{"formula": "dissociation of adsorbed CH3CHCH into adsorbed CH3CCH and H on the Al/Ni-terminated NiAl(110) surface", "xc": "rev-vdW-DF2", "remark": "not checked against measurements", "reaction energy (each species adsorbed separately) [eV]": -0.29}
{"formula": "reaction cyclo[CCHCHCHCHCH]* → cyclo[CCCHCHCHCH]* + H* on Mo/N-terminated β-Mo2N(001)", "xc": "rev-vdW-DF2", "remark": "not checked against measurements", "reaction energy (each species adsorbed separately) [eV]": -0.09}
{"formula": "OH-terminated amorphous TiO2 (4.1 OH nm⁻²)", "case": "reaction O-H* + Hf(NMe2)4 → O-Hf(NMe2)3* + HNMe2 (Hf(NMe2)4 = tetrakis(dimethylamido)hafnium) at a full inhibitor layer of aniline (bound by aniline + OH* → C6H6N* + H2O; 2.7 per nm²), 1.46 nm² cell", "xc": "r²SCAN+rVV10", "remark": "not checked against measurements; a surface atom is drawn up, over an unknown barrier; one patch of a glass that a learned potential made", "reaction energy (from the separated reactants to the adsorbed products) [eV]": -2.22, "reaction energy (from the separated reactants to the separated products) [eV]": -0.66}
{"formula": "the reaction CH3CH(CH3)O* → CH3CHCH3* + O* on Al-terminated γ-TiAl(110)", "xc": "RPBE//rev-vdW-DF2", "remark": "not checked against measurements", "reaction energy (each species adsorbed separately) [eV]": -0.71}
{"formula": "BC* dissociation into B* and C* on Ru(0001)", "xc": "optB88-vdW//rev-vdW-DF2", "remark": "not checked against measurements", "reaction energy (each species adsorbed separately) [eV]": -0.15}
{"formula": "HF* → F* + H* on F-precovered Ir(211) (14.6 F atoms/nm²)", "case": "1.09 nm² cell", "xc": "rev-vdW-DF2", "remark": "not checked against measurements; an adsorbed state may be short-lived; the layer rearranges into a higher form than its reference, and a lower one may exist; the layer has a lower arrangement that the search missed", "reaction energy (each species adsorbed separately) [eV]": 1.05}
{"formula": "fragmentation of adsorbed SiCl2SiCl3 into SiCl3 and SiCl2 adspecies on Si-terminated NiSi2(111)", "xc": "RPBE//rev-vdW-DF2", "remark": "not checked against measurements", "reaction energy (each species adsorbed separately) [eV]": -0.17}
{"formula": "a-Si3N4 slab terminated by NH2 (4.3 nm⁻²) and NH (4.3 nm⁻²)", "case": "reaction N-H* + RuCpEt(CO)2 → N-Ru(C5H5)(CO)2* + C2H6 (RuCpEt(CO)2 = dicarbonyl(cyclopentadienyl)(ethyl)ruthenium), 1.16 nm² cell", "xc": "HSE06-D3(BJ)//r²SCAN+rVV10", "remark": "not checked against measurements; its edge-sharing tetrahedra may be unusually reactive; one patch of a glass that a learned potential made; the slab has a lower form", "reaction energy (from the separated reactants to the adsorbed products) [eV]": 0.46, "reaction energy (from the separated reactants to the separated products) [eV]": 0.86, "reaction energy (from the separated reactants to the separated products, with the surface annealed) [eV]": 0.45, "desorption energy of the gaseous product [eV]": 0.39}
{"formula": "methylated amorphous SiO2 (a model of SiOCH), with 2.8 Si-CH3 and 1.4 OH per nm²", "case": "reaction C-H* + RuO4 → C-(RuO4·H)*, 1.45 nm² cell", "xc": "optB88-vdW//r²SCAN+rVV10", "remark": "not checked against measurements; one patch of a glass that a learned potential made; the slab may have a lower form", "reaction energy (from the separated reactants to the adsorbed products, with the surface annealed) [eV]": -1.23}
{"formula": "surface step MoF5* + B* → MoF4* + BF* on the (110) face of molybdenum", "xc": "r²SCAN+rVV10//rev-vdW-DF2", "remark": "this method puts whole depositions too far uphill", "reaction energy (each species adsorbed separately) [eV]": -0.80}
{"formula": "OH-terminated amorphous Ta2O5 (4.7 OH nm⁻²)", "case": "reaction O-H* + Ru(dmpd)2 → O-Ru(dmpd)* + Hdmpd (Ru(dmpd)2 = bis(2,4-dimethylpentadienyl)ruthenium), 1.27 nm² cell", "xc": "rev-vdW-DF2//r²SCAN+rVV10", "remark": "not checked against measurements; one patch of a glass that a learned potential made; the slab has a lower form", "reaction energy (from the separated reactants to the separated products) [eV]": 0.24}
{"formula": "Si(110) surface with its remaining dangling bonds terminated by H", "case": "reaction Cl* + H* → HCl(g) (recombinative desorption) at two top atoms that surface each other across a trough (Si-Cl and Si-H), 1.25 nm² cell", "xc": "r²SCAN+rVV10", "remark": "not checked against measurements", "reaction energy (to the separated products) [eV]": 3.12, "reaction energy (to the adsorbed products, before desorption) [eV]": 2.89, "desorption energy of the gaseous product [eV]": 0.22}
{"formula": "the reaction WBr5* → WBr4* + Br* on Si-terminated tetragonal WSi2(112)", "xc": "RPBE//rev-vdW-DF2", "remark": "this method puts whole depositions too far uphill; the surface itself rearranges", "reaction energy (each species adsorbed separately) [eV]": -0.63}
{"formula": "TiN(100) (clean surface)", "case": "reaction MoF6 → MoF5* + F*, 1.16 nm² cell", "xc": "optB88-vdW//r²SCAN+rVV10", "remark": "not checked against measurements; the path was followed in a higher electronic state", "reaction energy (from the separated reactants to the adsorbed products) [eV]": -6.13}
{"formula": "dissociation of adsorbed Ni(CH3C(O)CHC(CH2)O) into Ni* and CH3C(O)CHC(CH2)O* on Ni(111)", "xc": "RPBE//rev-vdW-DF2", "remark": "this method puts whole depositions too far uphill", "reaction energy (each species adsorbed separately) [eV]": 0.79}
{"formula": "the reaction CH3F* → CH3* + F* on Al/Rh-terminated RhAl(110)", "xc": "rev-vdW-DF2", "remark": "not checked against measurements", "reaction energy (each species adsorbed separately) [eV]": -1.16}
{"formula": "chlorine transfer from adsorbed Al(CH3CH(CH2)CH3)Cl to the Al/Sc-terminated Al3Sc(111) surface leaving adsorbed Al(CH3CH(CH2)CH3)", "xc": "rev-vdW-DF2", "remark": "this method puts whole depositions too far uphill", "reaction energy (each species adsorbed separately) [eV]": 0.06}
{"formula": "Ge(001)-(2×1) with all other surface sites capped by H", "case": "reaction Cl* + H* → HCl(g) (recombinative desorption) with one atom from each of two neighbouring top atoms that aren't dimerised (GeH-Cl and GeH-H), 2.56 nm² cell", "xc": "HSE06-D3(BJ)//r²SCAN+rVV10", "remark": "not checked against measurements", "reaction energy (to the separated products) [eV]": 0.58, "reaction energy (to the adsorbed products, before desorption) [eV]": 0.39, "desorption energy of the gaseous product [eV]": 0.19}
{"formula": "elementary step SiHBr2* → SiHBr* + Br* on the Si-terminated (210) surface of TiSi (cell with b < c < a)", "xc": "rev-vdW-DF2", "remark": "not checked against measurements", "reaction energy (each species adsorbed separately) [eV]": -0.11}
{"formula": "surface reaction AlH(N(CH3)3)(ads) → Al(N(CH3)3)(ads) + H(ads) on IrAl(110) with Al/Ir termination", "xc": "RPBE//rev-vdW-DF2", "remark": "this method puts whole depositions too far uphill; a bond is so stretched that an adsorbate may be little more than its pieces", "reaction energy (each species adsorbed separately) [eV]": -0.35}
{"formula": "reaction TaCp2* → Ta(Cp)* + (Cp)* on Si-terminated TaSi2(10-12)", "xc": "optB88-vdW//rev-vdW-DF2", "remark": "this method puts whole depositions too far uphill", "reaction energy (each species adsorbed separately) [eV]": -1.05}
{"formula": "reaction TaH2(Cp)* → TaH2* + (Cp)* on N-terminated ε-TaN(10-11)", "xc": "RPBE//rev-vdW-DF2", "remark": "this method puts whole depositions too far uphill", "reaction energy (each species adsorbed separately) [eV]": 1.74}
{"formula": "reaction Co(CH3NC(CH2)NCH3)(Me-amd)* → Co(Me-amd)* + CH3NC(CH2)NCH3* on Si-terminated CoSi2(111)", "case": "Me-amd: N,N'-dimethylacetamidinate", "xc": "optB88-vdW//rev-vdW-DF2", "remark": "this method puts whole depositions too far uphill", "reaction energy (each species adsorbed separately) [eV]": -0.52}
{"formula": "the reaction star-C4* → CCC* + C* on Al-terminated Al3Ti(110)", "case": "star-C4: three bare carbon atoms around a fourth", "xc": "optB88-vdW//rev-vdW-DF2", "remark": "not checked against measurements", "reaction energy (each species adsorbed separately) [eV]": -1.02}
{"formula": "otherwise clean Si(001)-2×1 with one P atom as the first atom's dimer partner", "case": "reaction Cl* + H* → HCl(g) (recombinative desorption) at neighbouring atoms of two dimers in one row (Si-Cl and Si-H), 2.36 nm² cell", "xc": "r²SCAN+rVV10", "remark": "not checked against measurements", "reaction energy (to the separated products) [eV]": 3.01}
{"formula": "clean tungsten (110) surface", "case": "reaction C5H13O2Si* → C3H7* + C2H6O2Si* at a full inhibitor layer of trimethoxy(propyl)silane (bound by Si(nPr)(OMe)3 → SiC5H13O2* + CH2O* + ½ H2; 2.0 per nm²), 1.48 nm² cell", "xc": "rev-vdW-DF2//r²SCAN+rVV10", "remark": "r2SCAN+rVV10 missed its lab check on layers' densities and losses; the products may lie far above their lowest places", "reaction energy (to the adsorbed products) [eV]": 1.08}
{"formula": "OH-terminated amorphous Al2O3 (7.2 OH nm⁻²)", "case": "reaction Ru(tmm)(CO)3 → Ru(tmm)(CO)2* + CO (Ru(tmm)(CO)3 = tricarbonyl(trimethylenemethane)ruthenium) at a full inhibitor layer of acetylacetone (enol) (bound by Hacac + OH* → C5H7O2* + H2O; 3.6 per nm²), 1.11 nm² cell", "xc": "ωB97M-V//r²SCAN+rVV10", "remark": "not checked against measurements; a surface atom is drawn up, over an unknown barrier; one patch of a glass that a learned potential made; the slab has a lower form", "reaction energy (from the separated reactants to the adsorbed products) [eV]": 1.27, "reaction energy (from the separated reactants to the separated products) [eV]": 1.29}
{"formula": "bare TiSi2(001) in the C54 phase", "case": "reaction RuCpEt(CO)2 → Ru(C5H5)Et(CO)* + CO* (RuCpEt(CO)2 = dicarbonyl(cyclopentadienyl)(ethyl)ruthenium), 1.57 nm² cell", "xc": "r²SCAN+rVV10", "remark": "not checked against measurements; other bonds change too; the slab has a lower form", "reaction energy (from the separated reactants to the adsorbed products) [eV]": -2.83}
{"formula": "surface step Rh(C2H5)(CO)2* + H* → Rh(CO)2* + C2H6* on the (111) face of rhodium", "xc": "optB88-vdW//rev-vdW-DF2", "remark": "this method puts whole depositions too far uphill", "reaction energy (each species adsorbed separately) [eV]": 0.02}
{"formula": "chlorine-terminated m-HfO2(-111) with a Cl surface density of 9.2 nm⁻²", "case": "ligand transfer Cl* + Sn(acac)2 → acac* + SnCl(acac), which hands acac to a top Hf atom (originally bonded to 4 O and 3 Cl), 1.31 nm² cell", "xc": "HSE06-D3(BJ)//r²SCAN+rVV10", "remark": "not checked against measurements; a far lower form of the product probably exists; includes the strain of a crowded layer", "reaction energy (from the separated reactants to the separated products) [eV]": -0.29, "reaction energy (from the separated reactants to the adsorbed products, before desorption) [eV]": -1.18, "desorption energy of the gaseous product [eV]": 0.88}
{"formula": "surface decomposition of AlH2I* to AlH2* + I* on the Al termination of Al3Ta(110)", "xc": "optB88-vdW//rev-vdW-DF2", "remark": "this method puts whole depositions too far uphill", "reaction energy (each species adsorbed separately) [eV]": 0.43}
{"formula": "SiH2F_ad → SiHF_ad + H_ad on IrSi (011) (Si-terminated, axes b < a < c)", "xc": "rev-vdW-DF2", "remark": "not checked against measurements", "reaction energy (each species adsorbed separately) [eV]": -0.31}